| crystal | case | method | remark | band position (harmonic approximation) [1/cm] | harmonic frequency with H replaced by D [1/cm] |
|---|---|---|---|---|---|
| hydroxylated (-111) surface of monoclinic HfO2 with 2.3 terminal OH/nm² and 2.3 bridging OH/nm² | band of the bend of OH bonded to two Hf (the highest in wavenumber of 3 such; one mode per cell) at the reacting site after the step OH* + EtSH → SEt* + H2O, computational cell 1.3 nm² in area | r2SCAN+rVV10 | such values missed their lab check in r2SCAN+rVV10; the product may have lower forms | 1046 | 760 |